With MACE-MPA-0 (machine-learned potential), we obtain for Fe2Co5PtNi4 (space group P-1) an atomic volume of 12 Å³ per atom. With HISS, we obtain for La2CuSi2 (space group No. 12) a theoretical Eg of 0.0 eV. Calculations on the neutral point defect Rh_Ti in Ti3Rh2In3 (space group No. 189) (24-atom supercell) with HSE06 yield a density of states within about 0.4 eV of the Fermi energy of 0.465 states/eV per atom. Calculations on the (10-10) surface of Mo2PtC (space group No. 164) (5.0 Å thick layer) with PBEsol yield an E_surf of 2.4 J/m². With r2SCAN, we obtain for the (110) surface of Ti2TaIr (space group No. 123) (8.7 Å thick layer) a work function of 4.3 eV. With PBEsol, we obtain for the (101) surface of Hf4MoGe3 (space group I4/mcm) (11.7 Å film) a density of states within about 0.2 eV of the Fermi energy of 0.677 states/eV per atom. With r2SCAN+rVV10, we obtain for a 2D sheet of As2Se3 (space group No. 12) (1 layer thick) a CBM depth below vacuum of 4.4 eV. With PBEsol, we obtain for Zn substituting for Co (next to 11 Co and 1 Ga) in Co8Ga (space group I4/mmm) (6.25% Zn) a density of states within about 0.4 eV of the Fermi energy of 1.091 states/eV per atom, a spin polarization P close to the Fermi level of -54.14 %, a total spin moment per cell of 21.24 μ_B and a maximum site-projected spin moment of 1.498 μ_B. Calculations on the (100) surface of YScAg4 (space group Cmmm) (10.2 Å film) with PBEsol yield a work function of 3.9 eV. With HSE06, we obtain for the neutral point defect V_Ni in YNi3AlB (space group No. 191) (36-atom supercell) a density of states within about 0.4 eV of the Fermi energy of 0.402 states/eV per atom. With N12, we obtain for the point defect Y_La (12-fold site) in MgLaSn2 (space group No. 121) (1 in every 8 substituted) a density of states within about 0.4 eV of the Fermi energy of 0.389 states/eV per atom. Calculations on MgAg2SnSe4 (space group No. 5) with HSE06 yield an electron effective mass m* of 0.14 m0. Calculations on the point defect F_O (site 1 of 4) in CuZnP2O7 (space group No. 5) (1 in every 28 substituted) with r2SCAN yield a lattice parameter along the a axis of 6.691 Å, a cell parameter along the b axis of 8.260 Å, a unit-cell edge length c of 4.559 Å, an average nearest-neighbor distance at the 2-coordinate dopant site of 1.796 Å and a change in average atomic volume of 1.190 %. With B1WC, we obtain for Ga3Al3SbP2As3 (space group No. 8) (remark: doubtful: it includes the strain energy of another functional's geometry) an E_mix (ref. GaAlPAs and GaAlSbAs, both R3m) of 1.117 meV per atom. Calculations on the point defect In_Si (4-fold site) in La2Pt4AlSi3 (space group No. 21) (1 in every 9 substituted) with PBEsol yield a density of states within about 0.4 eV of the Fermi energy of 0.553 states/eV per atom. Calculations on BaCaLa (space group P4/nmm) with HSE06 yield a theoretical Eg of 0.0 eV. Calculations on the neutral point defect V_Ga in SrZn3Ga2 (space group No. 191) (36-atom supercell) with r2SCAN yield a density of states within about 0.4 eV of the Fermi energy of 0.304 states/eV per atom. Calculations on the (110) surface of RhCu (space group I41/amd) (11.7 Å film) with LDA yield a density of states within about 0.2 eV of the Fermi energy of 1.371 states/eV per atom. With PBEsol, we obtain for the (110) surface of TiCo2Al3 (space group No. 123) (6.0 Å thick layer) a work function of 4.6 eV. With SevenNet-l3i5 (machine-learned potential), we obtain for the (010) surface of CuBSe2 (space group No. 33) (3.7 Å thick layer) an E_surf of 0.1 J/m². With r2SCAN+D3(BJ), we obtain for Zr2NbIn (space group No. 123) a density of states within about 0.2 eV of the Fermi energy of 0.949 states/eV per atom and a Fermi-surface average of vF of 3.648 10⁵ m/s. Calculations on Zr3Ti3Ta2N2 (space group Fmmm) with r2SCAN yield a ρ_calc of 8.248 g/cc, a ⟨dNN⟩ of 2.309 Å, a lattice parameter along the a axis of 8.178 Å, a cell parameter along the b axis of 8.748 Å, a unit-cell edge length c of 9.087 Å and a mean bond length at the Ti site for 2-fold coordination of 2.066 Å. Calculations on the (110) surface of SrGeF6 (space group No. 225) (8.9 Å thick layer) with HISS yield a theoretical Eg of 7.9 eV. Calculations on MnFe3Te4 (space group No. 215) with r2SCAN (remark: not the ground state) yield a magnetic moment per atom of 1.8 μB/atom. Calculations on the (001) surface of WRh3 (space group Pmmn) (9.5 Å film) with r2SCAN+D3(BJ)+SOC yield a density of states within about 0.2 eV of the Fermi energy of 1.032 states/eV per atom. Calculations on ordered LaHf0.5Zr0.5Pt (space group No. 72) with r2SCAN yield a density of states within about 0.4 eV of the Fermi energy of 0.809 states/eV per atom. With r2SCAN, we obtain for V5FeC2 (space group No. 31) a density of states within about 0.4 eV of the Fermi energy of 0.879 states/eV per atom and an E_mix (ref. V3C and Fe3C, both Pnma) of 42.37 meV per atom. Calculations on RuRhCo3 (space group Cm) with PET-OMat-S (machine-learned potential) yield a formation energy per atom of 0.1 eV atom⁻¹. With PBEsol, we obtain for TaMo (space group No. 99) an atomic volume of 16 Å³ per atom. With HSE06, we obtain for the (110) surface of LaOH (space group F-43m) (7.9 Å film) a CBM depth below vacuum of 0.8 eV. With PBEsol, we obtain for NbPd (space group P4/mmm) a density of states within about 0.2 eV of the Fermi energy of 0.807 states/eV per atom and a Fermi-surface average of vF of 5.054 10⁵ m/s. With r2SCAN+D3(BJ), we obtain for MoPt7N16 (space group No. 2) (far configuration) (remark: doubtful) a pairwise interaction energy ΔE_int (positive = repulsive) of 0.022 eV.